[optB88-vdW] Ge2Nb4GaSiSb4 (I-42m) (remark: doubtful: it includes the strain energy of another functional's geometry): alloy formation enthalpy from the P-4m2 parent compounds GeNb2SiSb2 and GeNb2GaSb2 = -8.012 meV/atom